DFT results

| Crystal | Space group | System | Theory | Remark | DOS near E_F (about ±0.2 eV) [states/eV per atom] |
|---|---|---|---|---|---|
| Ca5RhPd4 | P4/mmm | (110) surface, 7.4 Å film | HSE06 | doubtful | 0.302 |